Calculated properties

Mo(C$_{6}$H$_{6}$)$_{2}$-then-SiH$_{4}$ thermal ALD of MoSi$_{2}$ on Mo/Si-terminated tetragonal MoSi$_{2}$ (110), doses: 10 Pa for 2 s then 100 Pa for 10 s, with 5 s purges / a mean-field microkinetic model on r2SCAN+rVV10//rev-vdW-DF2 (worse than guessing on published processes) (remark: this model missed its lab check; the model has no sink for the precursor's carbon, so any that stays limits growth; no growth of MoSi2, with solid SiC favoured; that may be false, as this functional puts deposition too far uphill) / net Mo gain per ALD cycle at a substrate temperature of 200 °C: 0.0069 atoms/nm² / net Si gain per ALD cycle at a substrate temperature of 200 °C: 0.014 atoms/nm² / net Mo gain per ALD cycle at a substrate temperature of 300 °C: 0.00 atoms/nm² / net Si gain per ALD cycle at a substrate temperature of 300 °C: 0.00 atoms/nm² / net Mo gain per ALD cycle at a substrate temperature of 400 °C: 0.00 atoms/nm² / net Si gain per ALD cycle at a substrate temperature of 400 °C: 0.00 atoms/nm²